1. monoclinic gallium oxide, Si replacing O (Si_O), three-coordinate oxygen site bonded to two tetrahedral gallium atoms, charge-neutral, silicon displaced from the site on relaxation, orientationally averaged: HSE06 (partly with r2SCAN force constants) + T-matrix and Boltzmann transport (remark: the same calculation in r2SCAN missed its lab check) defect density required to reduce the lattice thermal conductivity by 10% at room temperature 3.8e+19 per cm³, defect density required to reduce the lattice thermal conductivity by 50% at room temperature 7.1e+20 per cm³
2. c-boron phosphide, Ta interstitial defect (Taᵢ), +1 charge state, excluding phonon scattering by free carriers: HSE06 (partly with r2SCAN force constants) + T-matrix and Boltzmann transport (remark: the same calculation in r2SCAN missed its lab check on dopants that give free carriers; from a small supercell, whose images affect the defect strongly) defect density required to reduce the lattice thermal conductivity by 10% at room temperature 5.1e+17 per cm³, defect density required to reduce the lattice thermal conductivity by 50% at room temperature 8.2e+18 per cm³
3. AlSb (space group F-43m), S on Sb's site, charge +1, no free-carrier scattering: PBEsol (partly with r2SCAN force constants) + T-matrix and Boltzmann transport (remark: the same calculation in r2SCAN missed its lab check on dopants that give free carriers; the defect's scattering is probably a little low) defect density required to reduce the lattice thermal conductivity by 10% at room temperature 1.2e+19 per cm³, defect density required to reduce the lattice thermal conductivity by 50% at room temperature 2.2e+20 per cm³
4. gallium arsenide (GaAs), Co interstitial defect (Coᵢ), +1 charge state with 2 unpaired e⁻, excluding scattering by free carriers: HSE06 (partly with r2SCAN force constants) + T-matrix and Boltzmann transport (remark: the same calculation in r2SCAN missed its lab check on dopants that give free carriers; the defect's scattering is probably a little low; leaves out scattering by the defect's spin or reorientation) defect density required to reduce the lattice thermal conductivity by 10% at room temperature 3.4e+19 per cm³, defect density required to reduce the lattice thermal conductivity by 50% at room temperature 5e+20 per cm³
5. α-Al2O3 (space group R-3c), Pt on Al's site, charge -3, Pt relaxed off the site, no free-carrier scattering, averaged over directions: PBEsol (partly with r2SCAN force constants) + T-matrix and Boltzmann transport (remark: the same calculation in r2SCAN missed its lab check on dopants that give free carriers; the defect's scattering is probably a little low; may not be converged in the phonon mesh) defect density required to reduce the lattice thermal conductivity by 10% at room temperature 6.8e+18 per cm³, defect density required to reduce the lattice thermal conductivity by 50% at room temperature 1.1e+20 per cm³
6. zinc blende GeSi, Ir replacing Si (Ir_Si), ordered model, q = +1, without phonon-carrier scattering: r2SCAN + T-matrix and Boltzmann transport (remark: this method missed its lab check on dopants that give free carriers; the real, disordered material conducts heat much less well) defect density required to reduce the lattice thermal conductivity by 10% at room temperature 9.7e+17 per cm³, defect density required to reduce the lattice thermal conductivity by 50% at room temperature 2.6e+19 per cm³